Al5As5InP [P3m1, No. 156], neutral In vacancy, 48-atom supercell by r2SCAN → total spin magnetic moment of the cell 1.043 μ_B, maximum site-projected spin moment 0.432 μ_B
M'-gadolinium tantalate, Bi-for-Ta substitution, 1/4 substitution by PBEsol+U → total spin magnetic moment of the cell 28 μ_B, maximum site-projected spin moment 6.848 μ_B
MnN3Sr3 [Cmcm, No. 63], neutral N self-interstitial, 28-atom supercell by r2SCAN → total spin magnetic moment of the cell 1 μ_B, maximum site-projected spin moment 1.664 μ_B
BaO8TiV2 [C2/m, No. 12], As-for-O substitution (site 1 of 3), 1/32 substitution by PBEsol (remark: doubtful: the moment doesn't fit the electron count, so bands are partly filled on this k-mesh) → total spin magnetic moment of the cell 0.666 μ_B, maximum site-projected spin moment 0.085 μ_B
Ga2InO6Sc [Cm, No. 8], N-for-O substitution (next to 3 Ga), 1/18 substitution by r²SCAN+D3(BJ)-ATM → total spin magnetic moment of the cell 1 μ_B, maximum site-projected spin moment 0.732 μ_B
Na2CdTiO4 [I-4], N substituting for O, 1 in 16 by r²SCAN+D3(BJ)-ATM → total spin magnetic moment of the cell 1 μ_B, maximum site-projected spin moment 0.687 μ_B
silicon dioxide [I-42d, No. 122], Ga-for-Si substitution, 1/16 substitution by r²SCAN+rVV10 → total spin magnetic moment of the cell 1 μ_B, maximum site-projected spin moment 0.131 μ_B
orthorhombic BeSiN2 [Pna21], Sb substituting for Be, 1 in 8 by PBEsol (remark: doubtful: the moment doesn't fit the electron count, so bands are partly filled on this k-mesh) → total spin magnetic moment of the cell 0.656 μ_B, maximum site-projected spin moment 0.103 μ_B
As2HfMnO8 [I-4m2, No. 119], neutral As vacancy (site 2 of 2), 36-atom supercell by mTASK (remark: not the ground state; doubtful) → total spin magnetic moment of the cell 10 μ_B, maximum site-projected spin moment 4.538 μ_B
Ba2HgS3 [Pnma], P substituting for S (site 3 of 3), 8.33% P by r2SCAN → total spin magnetic moment of the cell 1 μ_B, maximum site-projected spin moment 0.481 μ_B
HfS8TiZr2 [Cm, No. 8], neutral S vacancy (site 6 of 8), 24-atom supercell by r²SCAN+D3(BJ) (remark: doubtful: the moment doesn't fit the electron count, so bands are partly filled on this k-mesh) → total spin magnetic moment of the cell 1.384 μ_B, maximum site-projected spin moment 0.234 μ_B
copper gallium oxide [Pna2_1, No. 33], Pb-for-Ga substitution, 1/8 substitution by vdW-DF2 (remark: doubtful) → total spin magnetic moment of the cell 0.000 μ_B, maximum site-projected spin moment 0.000 μ_B
ZnBr2, neutral Zn-on-Br antisite in a sheet, 36-atom cell by r2SCAN → total spin magnetic moment of the cell 1 μ_B, maximum site-projected spin moment 0.125 μ_B
high-pressure clinoenstatite (magnesium metasilicate), Sb-for-Si substitution, 1/12 substitution by r2SCAN → total spin magnetic moment of the cell 1 μ_B, maximum site-projected spin moment 0.217 μ_B
AgBiCu2F8 [I422, No. 97], Fe-for-Cu substitution, 1/4 substitution by r2SCAN → total spin magnetic moment of the cell 7 μ_B, maximum site-projected spin moment 3.693 μ_B
BaKSb [P31m, No. 157], neutral K vacancy, 27-atom supercell by DD-r²SCANH (remark: doubtful) → total spin magnetic moment of the cell 1 μ_B
Fe3PtNi4 [R-3m], neutral Pt-on-Fe antisite, 32-atom cell by r²SCAN+rVV10 (remark: doubtful) → total spin magnetic moment of the cell 46.74 μ_B
pyrochlore-type indium disilicate, Mo-for-Si substitution, 1/8 substitution by r2SCAN → total spin magnetic moment of the cell 2 μ_B, maximum site-projected spin moment 1.197 μ_B
MnCN2 [R-3m], S substituting for N, 1 in 16 by r²SCAN+rVV10 (remark: doubtful) → total spin magnetic moment of the cell 0.312 μ_B, maximum site-projected spin moment 4.327 μ_B
Sr2ScGaO5 [Cm], Pb substituting for Ga, 1 in 4 by PBEsol (remark: doubtful: it relaxed to a cell whose proportions differ from the given one's by over 8%) → total spin magnetic moment of the cell 1 μ_B, maximum site-projected spin moment 0.168 μ_B
manganese(II) tungstate [Cmcm, No. 63], neutral W vacancy, 36-atom supercell by r2SCAN (remark: not the ground state) → total spin magnetic moment of the cell 26 μ_B, maximum site-projected spin moment 4.267 μ_B
Br6Hg3Se2Zr [P2_1/c, No. 14], Al-for-Hg substitution (site 1 of 2), Al doping level: 16.7% by PBEsol → total spin magnetic moment of the cell 1 μ_B, maximum site-projected spin moment 0.397 μ_B
S5Se3Sn2Zr2 [P3m1, No. 156], P-for-S substitution (site 4 of 5), 1/20 substitution by optB86b-vdW → total spin magnetic moment of the cell 0.936 μ_B, maximum site-projected spin moment 0.188 μ_B
3C-SiC [F-43m], Au substituting for Si, 1 in 27 by r2SCAN (remark: doubtful) → total spin magnetic moment of the cell 0.185 μ_B, maximum site-projected spin moment 0.024 μ_B